DFT results

Q: What does HSE06 on r2SCAN geometries give for a Zn atom (bonded to 4 O; 3.72 Å from the defect) at interstitial H (charge -1; as H on metal; nearest metals Zn at 1.6 Å, Zn at 1.9 Å, In at 2.2 Å, Zn at 3.0 Å and In at 3.4 Å) in a-InZnO (In:Zn = 1:2) (remark: such values missed their lab check; a learned potential made the glass; usually not the lowest form at this charge)?
A: The QCC C_Q for Zn-67 is 22.3 MHz.

Q: What does HSE06 on r2SCAN geometries give for a Ga atom (bonded to 4 O; 3.85 Å from the defect) at interstitial H (charge -1; as H on metal; nearest metals Ga at 1.6 Å, Ga at 1.6 Å, Ga at 2.9 Å, Ga at 3.0 Å and Ga at 3.3 Å) in a-GaZnO (Ga:Zn = 5:1) (remark: such values missed their lab check; a learned potential made the glass; usually not the lowest form at this charge)?
A: The NQCC C_Q for Ga-71 is 33.6 MHz.